DFT (PBEsol) predicts that the Ag5SrSe4(100) surface (No. 71) (8.4 Å thick film) has a surface energy γ of 0.4 J/m². HSE06 hybrid DFT gives Sn4Fe4Os3RuZr4 (No. 215) a ZrRuFeSn–ZrOsFeSn mixing energy (P-43m endmembers as reference) of -5.151 meV atom⁻¹. r2SCAN meta-GGA gives Al5Ru2Mn (No. 139) a DOS within ~0.4 eV of E_F of 0.328 states/eV per atom, a spin polarisation near the Fermi level of -29.39 % and a highest spin moment of any atom of 2.231 μ_B. PET-OMAD-S (machine-learned potential) gives TaW2Mo4 (Cm) a bulk modulus B of 259 GPa. mBEEF gives neutral hydrogen at an interstitial site in Au4Pd4Ba3 (No. 121) (33-atom cell, chemical potentials of the pure elements) (remark: doubtful: it includes the strain energy of another functional's geometry) a defect formation energy of 0.1 eV. optB88-vdW gives a neutral vacant aluminum site (site 5 of 9) in Al9CuNiPt4 (No. 1) (45-atom cell, chemical potentials of the pure elements) (remark: doubtful: it includes the strain energy of another functional's geometry) a defect formation energy of 2.2 eV. r2SCAN meta-GGA predicts that Sc7AlN8 (R-3m) has a formation energy of -2.1 eV/atom. HSE06 hybrid DFT gives the ZnNaAsO4(100) surface (No. 82) (7.7 Å thick film) a computed energy gap of 4.6 eV. HSE06 hybrid DFT predicts that a film, in (010) orientation, of TaCr2MnO8 (roughly 10 angstroms thick, using the ordered phase's crystallographic axes) (remark: not the ground state) has a net spin moment of 0.7 μ_B/atom. r2SCAN+rVV10+SOC gives the MoTa8(100) surface (No. 139) (14.7 Å thick film) (remark: doubtful: it includes the strain energy of another functional's geometry) a surface energy γ of 3.0 J/m². HSE06 hybrid DFT gives neutral gallium on the molybdenum site in GaMoO4 (No. 109) (36-atom supercell) (remark: doubtful) a computed width of the largest electronic gap close to E_F of 1.427 eV. r2SCAN+SOC gives a neutral vacant lanthanum site (17-fold site) in La5Si3O (No. 69) (36-atom supercell) a DOS within ~0.4 eV of E_F of 0.613 states/eV per atom. DFT (PBEsol) gives ZnAgPd2 (No. 123) a DOS within ~0.4 eV of E_F of 0.260 states/eV per atom, a Voigt–Reuss–Hill shear modulus of 50.70 GPa, an E_VRH of 137.5 GPa, an elastic modulus C11 of 213.5 GPa, an elastic modulus C12 of 114.7 GPa and an elastic modulus C13 of 149.1 GPa. r2SCAN meta-GGA predicts that Cr3TiTa2P3 (No. 38) has a density ρ of 9.373 g cm⁻³, an average nearest-neighbor distance of 2.408 Å, a lattice constant a of 3.270 Å, a lattice parameter b of 11.16 Å, a c lattice constant of 6.394 Å and an average bond length from Ta to its 11 closest atoms of 2.685 Å. r2SCAN+SOC gives Nb substituting for Hf (next to 12 Al, 1 Hf and 3 Ti) in Hf3TiAl8 (R3m) (1 in 12) a DOS within ~0.4 eV of E_F of 0.396 states/eV per atom. DFT (PBEsol) predicts that In3AgTi4 (No. 139) has a DOS within ~0.4 eV of E_F of 1.023 states/eV per atom. PET-OMat-S (machine-learned potential) predicts that a neutral vacant silicon site (site 2 of 3) in MoTa4Si3C8 (No. 156) (48-atom cell, chemical potentials of the pure elements) has a defect formation energy of 3.4 eV. r2SCAN+SOC gives TiHfSc3N4 (No. 12) (remark: doubtful: it includes the strain energy of another functional's geometry) a formation energy of -1.9 eV/atom. r2SCAN meta-GGA gives the Sc2La2Ge2N(100) surface (No. 139) (4.4 Å thick film) a WF of 2.5 eV. r2SCAN meta-GGA gives PtCaSiGe2 (No. 107) a formation energy of -0.6 eV/atom. r2SCAN meta-GGA gives Ni6CoPt (No. 25) a lattice constant a of 4.096 Å, a lattice parameter b of 5.044 Å, a c lattice constant of 4.354 Å, a density ρ of 11.19 g cm⁻³, an average nearest-neighbor distance of 2.461 Å and an average bond length from Co to its 12 closest atoms of 2.499 Å. MACE-MPA-0 (machine-learned potential) gives IrBaCsH6 (No. 216) a Voigt–Reuss–Hill shear modulus of 9.02 GPa, an E_VRH of 25.14 GPa, an elastic modulus C11 of 58.43 GPa, an elastic modulus C12 of 29.62 GPa, an elastic modulus C44 of 6.54 GPa and a ν_H of 0.393. r2SCAN meta-GGA predicts that a gallium substitutional on germanium in Ti3Ge (No. 139) (substitution level 1/9) has a ΔE_sub of 0.2 eV. HSE06 hybrid DFT predicts that the Sn4AgSb5(001) surface (No. 139) (15.0 Å thick film) has a computed energy gap of 0.0 eV.